{"formula": "monoclinic GeMgO4Zn", "sg": "No. 8", "xc": "WC", "mean electron mass [m_e]": 0.27}